ScAlP2 in P3m1 (on the lattice of GaAlP2) was studied in PBE, where its electron effective mass equals 0.72 electron masses.